DFT results

Be2GaPN4 (Pmn21, orthorhombic), Be self-interstitial by the study of a defect (r2SCAN, against HSE06's band edges) -> defect formation energy E_f (E_F at midgap, most favorable chemical potentials) 4.80 eV, interstitial E_f at E_F = E_g/2 (elemental chemical potential) 3.60 eV
Be4PoSe3 (Pm, monoclinic), interstitial H by the study of a defect (r2SCAN+rVV10, against HSE06's band edges) -> defect formation energy E_f (E_F at midgap, most favorable chemical potentials) 1.39 eV
RbGaSi2S6 (P1), P on S's site by the study of a defect (r2SCAN, against HSE06's band edges) -> defect formation energy E_f (E_F at midgap, most favorable chemical potentials) 1.03 eV, peak position of the acceptor luminescence band 1.87 eV
Cu3AuP4N8 (P-4, tetragonal), interstitial H by the study of a defect (r2SCAN, against HSE06's band edges) -> defect formation energy E_f (E_F at midgap, most favorable chemical potentials) 1.93 eV
Sr3SnTe4 (Cmmm, orthorhombic), Na substituting for Sr by the study of a defect (r2SCAN, against HSE06's band edges, with one trapped carrier's self-interaction removed) -> defect formation energy E_f (E_F at midgap, most favorable chemical potentials) -0.27 eV
Ge5As4 (C2/m, monoclinic), In substituting for Ge by the study of a defect (r2SCAN, against HSE06's band edges) -> defect formation energy E_f (E_F at midgap, most favorable chemical potentials) 0.86 eV
CuAlTeS (Cc, monoclinic), interstitial H by the study of a defect (r2SCAN, against HSE06's band edges) -> defect formation energy E_f (E_F at midgap, most favorable chemical potentials) 1.54 eV
chopinite Mg3(PO4)2 (P21/c), interstitial Au by the study of a defect (r2SCAN, against HSE06's band edges) -> defect formation energy E_f (E_F at midgap, most favorable chemical potentials) 3.90 eV, mid-gap formation enthalpy ΔH_f of the Au interstitial (Δμ_Au = 0 relative to the element) 3.90 eV
RhPSe (P213, cubic), interstitial H by the study of a defect (r2SCAN+rVV10, against HSE06's band edges) -> defect formation energy E_f (E_F at midgap, most favorable chemical potentials) 1.74 eV
hexagonal La2O3, N substituting for O by the study of a defect (r2SCAN, against HSE06's band edges) -> defect formation energy E_f (E_F at midgap, most favorable chemical potentials) 1.01 eV
BSe (C2/m, monoclinic), interstitial H by the study of a defect (r2SCAN+rVV10, against HSE06's band edges) -> defect formation energy E_f (E_F at midgap, most favorable chemical potentials) 2.27 eV
CdInAlGeP4 (Pc, monoclinic), Si substituting for Al by the study of a defect (r2SCAN, against HSE06's band edges) -> defect formation energy E_f (E_F at midgap, most favorable chemical potentials) 0.31 eV